Simulation summary

Formula	Space group	System	Method	Result
Al3InP4	P-43m, no. 215	under biaxial strain of +1% in the (001) plane, other dimensions fixed	WC	theoretical smallest direct gap 1.584 eV
CsFeS2	Immm, no. 71	under uniaxial strain of +1.5% in the [010] direction	PBE0	theoretical smallest direct gap 3.615 eV; largest spin moment on one atom 3.575 μB
MgCd2HgTe4	Cm, no. 8	under uniaxial strain of +1.2% in the [001] direction	HSE06+D3(BJ)	theoretical smallest direct gap 1.486 eV
InGaAl2N4	Pm, no. 6	under biaxial strain of +2.4% in the (010) plane, other dimensions fixed	HSE06@PBE	theoretical smallest direct gap 2.472 eV
Li2TaNbO6	R3	+2% biaxial strain in the (0001) plane	DFT (PBE)	theoretical smallest direct gap 3.496 eV
YCrO3	R-3c, no. 167	ε_biax = -1.5% in the (0001) plane	DFT (PBE)	theoretical smallest direct gap 1.606 eV
Hf3ZrS8	C2/m, no. 12	-	DFT-LDA	theoretical smallest direct gap 0.616 eV
MgCd2ZnO4	Pm, no. 6	[100]–[010] shear strain: +5.4%	HSE06@PBE	theoretical smallest direct gap 2.019 eV